According to PET-MAD-S 1.6 (machine-learned potential), Mg2SrBr6 [P-62m, #189] has a lowest zone-center optical phonon frequency (negative if imaginary) of -181.3 cm⁻¹. According to LDA, BaHgBiH [P4/nmm, #129] has a lowest zone-center optical phonon frequency (negative if imaginary) of 25.24 cm⁻¹.